Computed values

1. Li3AgCu2P2S8 [C2, #5]: HSE06 hybrid DFT energy relative to the composition-weighted average of Ag2CuPS4 and Li2CuPS4 in their Aem2 forms 1.700 meV atom⁻¹
2. LiAgCuPS4 [Aem2, #39]: SCAN+rVV10 (remark: doubtful: it includes the strain energy of another functional's geometry) energy relative to the composition-weighted average of Ag2CuPS4 and Li2CuPS4 in their Aem2 forms 4.061 meV atom⁻¹